First-principles data

Compound; Space group; System; Method; Remark; Surface energy [J m⁻²]
As2 Cd2 Mg1 (100); I4_1/acd; -; r2SCAN+rVV10; -; 0.77
TiSi39C40; Pm; (10-1) surface; r²SCAN; may be polar; 3.49
La4Cu2O9; Pbcn; (110) surface; r2SCAN+U; -; 1.10
As3 Rb2 (111); Fddd; -; r²SCAN; -; 0.20
B1 N6 O10 P7 (110); P1; -; r²SCAN; may be polar; 1.22
BaPr2Se3; P-3m1; (10-13) surface; r2SCAN+rVV10; -; 0.75
Au3 Ge2 Sc3 Sn1 (11-20); P3m1; -; r²SCAN; -; 1.47
Mo3 Ta1 (114); P4/mmm; -; r²SCAN; -; 3.22
Y5Si3N9; Cmce; (110) surface; r²SCAN; -; 1.60
Hf1 O1 Zr1 (101); P2_1/c; -; r²SCAN; -; 2.08
RhIrO4; P-421m; (211) surface; r²SCAN; -; 2.00
Mg3 O4 Zn1 (100); Pm-3m; -; r²SCAN; -; 1.02
C3 Hf1 Nb2 (110); P4/nmm; -; r²SCAN; -; 1.60
Cd3 O8 Sb2 (211); I4_1/a; -; r²SCAN; may be polar; 1.12
Ge1 In2 S1 (320); Pna2_1; -; r²SCAN; -; 0.52
B1 Ir3 La1 Si1 (10-11); P-6m2; -; r²SCAN; -; 1.50
As1 Ge1 Li1 Mg1 Mn2 (001); P4mm; -; r²SCAN; -; 0.58
BaSr3In6Ga2Ge15; R3; (2-1-13) surface; r²SCAN; perhaps lowered by a distortion; 0.71
S10 Se5 Si4 Sn8 Te1 (10-3); P1; -; r2SCAN+rVV10; perhaps lowered by a distortion; 0.28
Fe8NiPd3; P4/mmm; (103) surface; r²SCAN; -; 2.11
TaVTc2; Fm-3m; (211) surface; r²SCAN; -; 3.33
ZnBeSe2; I-42d; (110) surface; r²SCAN; -; 0.48
Ga2 Te5 (211); P4/mcc; -; r2SCAN+rVV10; -; 0.24
Cs3 Sb2 Tl1 (001); C2/m; -; r²SCAN; -; 0.13
La1 S1 Se1 (102); P2_1/c; -; r²SCAN; -; 0.59
B1 Hf3 Si3 Ta2 (10-10); P6_3/mcm; -; r²SCAN; -; 2.23
Bi1 La1 Sn1 (130); Cmcm; -; r²SCAN; -; 0.70
Cd1 I4 Mg1 (110); I-4; -; r2SCAN+rVV10; -; 0.29
τ-MnAl (100); P4/mmm; -; r²SCAN; -; 1.91
Mo1 O6 Pb3 (410); Pnma; -; r²SCAN; -; 0.31
Li2 Se3 Ti1 (111); C2/m; -; r2SCAN+rVV10; -; 0.53
C4 Hf1 Nb3 (01-11); P-3m1; -; r²SCAN; -; 2.49